formula, space group, case, theory, result, expt.
CsAsTe2, P21/c, -, r2SCAN+rVV10, density 5.01 g cm⁻³; energy relative to the most stable decomposition products 32 meV/atom; energy of cohesion 2.76 eV atom⁻¹, -
Pb2TmSbO6, C2/c, -, DFT-r2SCAN, density 9.41 g cm⁻³; energy relative to the most stable decomposition products 18 meV/atom, -
Ag2CdSnS4, I-42m, -, DFT-r2SCAN, density 4.86 g cm⁻³; energy relative to the most stable decomposition products 8 meV/atom; energy of cohesion 3.19 eV atom⁻¹, "Ag2CdSnS4 (orthorhombic, Cmc21): density = 4.9521 g/cm³ (X-ray density)"
cesium magnesium chloride, P63/mmc, -, r2SCAN+rVV10, density 3.19 g cm⁻³; energy relative to the most stable decomposition products -26 meV/atom; energy of cohesion 3.66 eV atom⁻¹, "density = 3.09 g/cm³ (hexagonal, CsNiCl3 type, single crystal, X-ray density)"
Ba3SnP3, P21/c, -, r2SCAN+rVV10, density 4.70 g cm⁻³; energy relative to the most stable decomposition products -12 meV/atom; energy of cohesion 4.09 eV atom⁻¹, -
Ag2CdSnSe3S, Cm, -, r2SCAN+rVV10, density 5.58 g cm⁻³; energy relative to the most stable decomposition products 18 meV/atom; energy of cohesion 3.18 eV atom⁻¹, -
W31Cd, Fm-3m, -, DFT (LDA), density 19.48 g cm⁻³; energy relative to the most stable decomposition products 68 meV/atom; density of states at the Fermi energy 0.45 per eV per atom, -
TaNb3, Pm-3n, -, DFT-r2SCAN, density 10.31 g cm⁻³; energy of cohesion 6.75 eV atom⁻¹; density of states at the Fermi energy 0.993 per eV per atom, -
HfTeSe4, P2/m, -, r2SCAN+D4, density 6.33 g cm⁻³, -
hcp Y, P63/mmc, -, DFT-r2SCAN, density 4.38 g cm⁻³; energy relative to the most stable decomposition products 0 meV/atom; energy of cohesion 4.12 eV atom⁻¹; density of states at the Fermi energy 0.86 per eV per atom, "density = 4.457 g/cm³ (hcp, 298 K), cohesive energy = 424.7 kJ/mol (enthalpy of sublimation)"
MoBe4Cd3Sn8P16, I-4, -, DFT-r2SCAN, density 4.45 g cm⁻³; energy relative to the most stable decomposition products 105 meV/atom; energy of cohesion 3.42 eV atom⁻¹, -
Th2Ru, C2/m, -, DFT-r2SCAN, density 11.87 g cm⁻³; energy relative to the most stable decomposition products 36 meV/atom; energy of cohesion 6.46 eV atom⁻¹; density of states at the Fermi energy 0.93 per eV per atom, -
SmTmO3, Pnma, -, r2SCAN+rVV10, density 8.76 g cm⁻³; energy relative to the most stable decomposition products 22 meV/atom, -
thallium antimonide, C2/m, -, r2SCAN+rVV10, density 8.60 g cm⁻³; energy relative to the most stable decomposition products 31 meV/atom; energy of cohesion 2.57 eV atom⁻¹; density of states at the Fermi energy 0.30 per eV per atom, -
NaIn7Te4Se16, I-4, -, r2SCAN+rVV10, density 5.45 g cm⁻³; energy relative to the most stable decomposition products 59 meV/atom; energy of cohesion 3.06 eV atom⁻¹; density of states at the Fermi energy 0.26 per eV per atom, -
hafnium tritelluride, P21/m, -, optB86b-vdW, density 8.11 g cm⁻³; energy relative to the most stable decomposition products -7 meV/atom; density of states at the Fermi energy 0.33 per eV per atom, -
YZrRu2, P4/mmm, -, DFT-PBEsol, density 8.87 g cm⁻³; energy relative to the most stable decomposition products 3 meV/atom; density of states at the Fermi energy 0.38 per eV per atom, -
CaRuSi, P4/nmm, -, DFT-r2SCAN, density 4.68 g cm⁻³; energy relative to the most stable decomposition products -66 meV/atom; energy of cohesion 5.07 eV atom⁻¹; density of states at the Fermi energy 0.32 per eV per atom, -
Y5As2Se, Pnma, -, r2SCAN+rVV10, density 5.80 g cm⁻³; energy relative to the most stable decomposition products 161 meV/atom; energy of cohesion 5.14 eV atom⁻¹; density of states at the Fermi energy 0.57 per eV per atom, -
Ca7CrZr4O16, Cm, -, DFT-r2SCAN, density 4.31 g cm⁻³; energy relative to the most stable decomposition products 49 meV/atom; energy of cohesion 6.44 eV atom⁻¹, -
Co2Si, Pnma, no spin, DFT-r2SCAN, density 7.88 g cm⁻³; energy of cohesion 4.98 eV atom⁻¹; density of states at the Fermi energy 0.912 per eV per atom, Co2Si (Pnma): density = 7.28 g/cm³ (273 K)
Ca3Y4S8, C2/m, -, DFT-r2SCAN, density 3.49 g cm⁻³; energy relative to the most stable decomposition products 21 meV/atom; energy of cohesion 5.48 eV atom⁻¹; density of states at the Fermi energy 0.23 per eV per atom, -
Er2Ir2In, Immm, -, DFT-r2SCAN, density 13.28 g cm⁻³; energy relative to the most stable decomposition products -2 meV/atom; density of states at the Fermi energy 0.62 per eV per atom, -
Hg2CdTe2Se, Imm2, -, r2SCAN+rVV10, density 7.20 g cm⁻³; energy relative to the most stable decomposition products 35 meV/atom; energy of cohesion 2.07 eV atom⁻¹; density of states at the Fermi energy 0.00 per eV per atom, -